Simulation summary

## a-SiO₂ surface at a coverage of 4.1 Si-CH₃ nm⁻², etch step (*O)3Si(CH3) + HF(g) + HF(g) → (*O)3SiF + CH4(g) + HF(g) (HF replacing CH3, with a second HF as the proton's relay), scission of the 1.84 Å bond at the Si with starting bonds Si-O 1.61, 1.64, 1.66 Å and Si-C 1.84 Å, in-plane cell area 1.45 nm²
r²SCAN+rVV10 results
remark: one patch of a glass that a learned potential made; one site of one small amorphous model
lower limit of the transition-state imaginary vibrational frequency: 493 cm^-1

## cyclo[CH(Si)CHCHCHCH] adsorbed on Si-terminated ZrSi2(021) (axes c < a < b)
rev-vdW-DF2 results
net Bader charge of the adsorbate: -0.18 e
work function change upon adsorption at one adsorbate per 0.92 nm²: -0.53 eV
highest harmonic wavenumber of the adsorbate: 3138 cm^-1

## clean Ru(0001), tetrakis(ethylmethylamido)hafnium adsorbed on a full inhibitor layer of aniline (bound by aniline → C6H6N* + ½ H2; 1.9 per nm²), 1.57 nm² periodic slab model
r²SCAN+rVV10 results
d_min(H_molecule–Ru_surface): 2.70 angstrom
Δz of the precursor's Hf from the undisturbed layer's top heavy atom, positive above it: 3.3 angstrom
q_Bader of the adsorbed molecule: -0.01 e

## HfSi2 (Cmcm), antisite disorder, long-range order parameter 0.76, where 1 is ordered and 0 random, atoms at rest, averaged over directions
r²SCAN + Kubo-Greenwood on PBEsol geometries results
remark: not checked against measurements; the lattice partly rebuilt itself on relaxing
ρ_0: 175 micro-ohm cm

## otherwise H-covered Si(110), reaction SiH2Cl2(g) → SiHCl2* + H* (dissociative adsorption; SiHCl2 goes to the Ge atom and H to the Si atom) at two bonded surface atoms (bare Si and bare Ge), 1.25 nm² cell
r²SCAN+rVV10 results
transition-state interatomic distance of the Si–Ge bond made in the reaction: 2.85 angstrom
transition-state interatomic distance of the H–Si bond made in the reaction: 1.61 angstrom
TS bond length of the Si–H bond that is cleaved: 1.74 angstrom
lower limit of the transition-state imaginary frequency: 96 cm^-1

## amorphous indium gallium zinc oxide (In:Ga:Zn = 10:1:1 in atomic ratio) with interstitial hydrogen, structure 5, 177 atoms per cell
DD-PBE0 results
remark: a learned potential made the glass; not checked against measurements
+1/-1 charge-state transition level measured downward from the CBM (each charge at its preferred site, non-hydride configurations excluded at -1): -1.09 eV
thermodynamic (+1/-1) level measured downwards from the conduction band minimum, with the site optimized separately for each charge state: -0.73 eV

## TiN(001)/a-Al₂O₃/TiN(001) stack with 5.2 extra O atoms per nm², Al atom (bonded to 5 O at 1.75 to 1.99 Å; 4.0 Å into the amorphous Al2O3 from the electrode's outer plane) in a stack
LAK ΔSCF on r²SCAN geometries results
remark: atoms' shifts narrowly missed their lab check; one small model of the interface; the stack has a lower, rebuilt form; the oxide's binding energies are probably too high
Al 2p BE (vs. E_F, calibrated to one measured line): 74.13 eV

## amorphous phase of Si₄O₅N₂, reaction Si-N + HF → Si-F + H-N of one molecule with one Si-N bond, reaction at one 1.84 Å bond selected for a low product state, where the attacked Si has 3 O and 1 N ligands and the departing N binds 3 Si at 110° and 142° to that bond
r²SCAN+rVV10 results
remark: not checked against measurements; a learned potential made the glass
relative energy ΔE of the reactant complex (free gas + empty glass = 0): -0.16 eV